DFT results

crystal & space group & system & method & result \\
\hline
Al3CuPt2 & P-4m2, #115 & Ga_Al (next to 4 Pt), site fraction 1/12 & PET-MAD-S 1.6 (machine-learned potential) & substitutional energy 0.49 eV \\
Al9Mo2Pt & R3, #146 & Al_Mo[0] (next to 9 Al and 3 Pt), supercell size: 48 atoms, reference: pure elements & r2SCAN meta-GGA & defect formation enthalpy ΔHf -0.76 eV \\
Ga2Se5 & C2/m, #12 & sheet, layer count 2 & HSE06+D3 & computed band gap Eg 2.21 eV \\
HfS4Sr2 (100) & Pbam, #55 & 14.6 Å thick film & rev-vdW-DF2 & E_vac − E_VBM 5.40 eV \\